Computed values

[RPBE] H diffusion along the coincidence interface of Ru(0001) with Al-terminated α-Al2O3(0001), matched at 3:1 surface cells, rotated by 30°, Al2O3 strained by -1.6% and -1.6% (remark: the same calculation in r2SCAN missed its lab check; an idealized interface; some host atoms leave their sites in the lowest form; the cell's two interfaces act on each other across the thin layer): energy of the interstitial H above the most stable state of H there = 0.00 eV